Computed values

- Zr3TiC2Pb2 (P3m1, trigonal): PET-MAD-S 1.6 (machine-learned potential) frequency of the lowest Γ-point optical mode (negative values denote imaginary frequencies) 41.87 1/cm
- MgPb3SnTe5 (R3m, rhombohedral), R3m order with 29% unlike pairs: r2SCAN meta-GGA average volume per atom 33 Å^3/atom
- C9H4Cl3IO (P-1, triclinic), at 6 GPa: rVV10 computed direct gap E_g,dir 3.008 eV
- Cd4ZnSTe4 (R3m, rhombohedral): DFT (PBEsol) electron band mass 0.06 m_e
- Ti5Fe4Rh (P4/mmm, tetragonal): DFT (PBEsol) frequency of the lowest Γ-point optical mode (negative values denote imaginary frequencies) 65.31 1/cm
- TaNi4Al5 (P4/mmm, tetragonal), +0.5% biaxial strain in the (001) plane: DFT (PBEsol) average volume per atom 13 Å^3/atom
- CoRuAl (P3m1, trigonal): PBEsol+SOC mean density of states in a window of roughly ±0.2 eV centred on E_F 0.994 states/eV per atom, largest on-site spin moment 1.623 Bohr magnetons, maximum magnitude of the site-projected orbital moment 0.100 Bohr magnetons
- Sr2SnI6 (R-3m): HSE06+D3 computed direct gap E_g,dir 2.864 eV
- PtPdAgGa (P4mm, tetragonal): DFT-LDA mean density of states in a window of roughly ±0.2 eV centred on E_F 0.263 states/eV per atom, average Fermi velocity 9.002 10⁵ m/s
- ZrNi4Sb (F-43m, cubic), +2.4% biaxial strain in the (001) plane: SOGGA mean density of states in a window of roughly ±0.2 eV centred on E_F 0.670 states/eV per atom, electron spin polarization in an energy window around E_F -33.03 %, largest on-site spin moment 0.242 Bohr magnetons
- MnIrP (P-62m, hexagonal): r2SCAN meta-GGA c13 103.4 GPa, c33 194.4 GPa, c44 19.05 GPa, largest on-site spin moment 3.715 Bohr magnetons, ν_VRH 0.381, isotropic aggregate V_P 4.461 km s⁻¹
- LuCr4Cu3O12 (Im-3, cubic): r2SCAN meta-GGA (remark: doubtful) computed band gap E_g 0.0 eV
- NaBaTiBiO6 (F-43m), +1% biaxial strain in the (001) plane: DFT (PBEsol) (remark: doubtful) electron band mass 0.35 m_e
- LaCoAs (I41md, tetragonal): r2SCAN meta-GGA average volume per atom 20 Å^3/atom
- RuGaH6 (R-3, rhombohedral): r2SCAN meta-GGA mean density of states in a window of roughly ±0.2 eV centred on E_F 0.197 states/eV per atom, electron spin polarization in an energy window around E_F -99.01 %, largest on-site spin moment 0.617 Bohr magnetons
- Cs2TeAt6 (I4/m), on the lattice of Rb2TeAt6: HSE06 hybrid DFT computed band gap E_g 1.4 eV